DFT results

ScGaN2 (P3m1), +3% biaxial strain parallel to (11-20), zero out-of-plane strain / GLLB-SC (remark: doubtful) / reciprocal of the direction-averaged inverse hole effective mass 1.050 m₀
beta-K2CO3 / PBEsol+D3(BJ) (remark: doubtful) / reciprocal of the direction-averaged inverse hole effective mass 3.106 m₀